Simulation summary

With r²SCAN+rVV10, we obtain for the reaction O-Si(SiCl3)Cl2* + H2O → O-Si(SiCl3)Cl(OH)* + HCl (co-reactant's ligand exchange; following O-H* + Si2Cl6 → O-Si(SiCl3)Cl2* + HCl; the grafted Si is bonded to one O and two OH of the surface; SiCl3 = trichlorosilyl) on hydroxylated α-Al2O3(0001), with 15.3 bridging OH per nm² (1.37 nm² cell) a ZPE correction to E_ads (before reaction) of 0.07 eV and a ΔE_ZPE of reaction, separated products minus separated reactants of -0.04 eV.
Calculations on the reaction O-H* + Zr(NMe2)4 → O-Zr(NMe2)3* + HNMe2 (first ligand exchange) on non-crystalline HfO2 with 6.7 surface OH per nm² (1.19 nm² cell) with r²SCAN+rVV10 (remark: one patch of a glass that a learned potential made) yield a ΔZPE_ads before reaction of 0.03 eV and a ZPE contribution to the overall reaction energy, with reactants and products both at infinite separation of 0.04 eV.
Calculations on the etch step (*Si)(*SiH)2SiF + H2O2(g) → (*Si)(*SiH)SiF(OH) + *SiH(OH) (H2O2 breaking the Si-Si chain bond) on Si(110) surface with each topmost Si atom bonded to one H atom (1.25 nm² cell) with r²SCAN+rVV10 yield a ZPE correction to E_ads (before reaction) of 0.05 eV and a ZPE correction to the reaction energy (separated reactants → product) of 0.08 eV.
Calculations on the ligand transfer F* + Ga(NMe2)3 → NMe2* + GaF(NMe2)2, which hands NMe2 to a top Li atom (originally bonded to 5 F) on LiF(100) slab (1.18 nm² cell) with r²SCAN+rVV10 yield a zero-point energy correction to the pre-reaction adsorption energy of -0.01 eV.